First-principles data

Calculations on SrCeI4 [No. 15] with r²SCAN+U yield a PDOS(E_F) of strontium 4d orbitals per eV per atom of Sr of 0.014, a PDOS(E_F) of cerium 5d orbitals per eV per atom of Ce of 0.36, a PDOS(E_F) of cerium 4f orbitals per eV per atom of Ce of 2.57 and a PDOS(E_F) of iodine 5p orbitals per eV per atom of I of 0.007.
With r²SCAN, we obtain for HfZr2Ge2 [No. 127] a PDOS(E_F) of hafnium 5d orbitals per eV per atom of Hf of 1.20, a PDOS(E_F) of zirconium 4d orbitals per eV per atom of Zr of 0.92, a PDOS(E_F) of germanium 4s orbitals per eV per atom of Ge of 0.007 and a PDOS(E_F) of germanium 4p orbitals per eV per atom of Ge of 0.13.
With r²SCAN, we obtain for LaZr [No. 57] a magnitude of the Zr quadrupole coupling constant of 26.0 MHz and a highest Zr NQR frequency of 7.73 MHz.
Calculations on Hf6ON [P-31c] with r²SCAN yield a density of states at the Fermi level with spin-orbit coupling of 0.61 per eV per atom and an E_coh with spin-orbit coupling of 6.72 eV per atom.
With r²SCAN, we obtain for henmilite Ca2Cu[B(OH)4]2(OH)4 [No. 2] a ΔE_hull of 0.0 meV per atom, a crystal binding energy relative to isolated atoms of 4.51 eV per atom and a volumetric mass density of 2.57 g/cm3. Experiment gives Ca2Cu(B(OH)4)2(OH)4 (henmilite, P-1) a density of 2.52 g/cm³ (calculated from X-ray cell).
With r²SCAN+U, we obtain for Zn3MnFe8O16 [No. 115] a shear modulus μ of 72.4 GPa, a modulus of elasticity of 192 GPa, a ν of 0.32, a volumetric mass density of 5.21 g/cm3, a modulus of hydrostatic compression of 181 GPa and a universal anisotropy index (5G_V/G_R + K_V/K_R − 6) of 0.43.
With r²SCAN, we obtain for Ag2P2O7 [No. 12] an electron effective mass along the b axis of 4.4 m0, a m_e* (25° from c*) of 6.8 m0 and an electron effective mass at 25° from the a axis of 28 m0.
Calculations on Sr2RhIr3Ga4 [No. 115] with r²SCAN yield a maximum ρλ over the transport axes of 45.1 ×10⁻¹⁶ Ω m².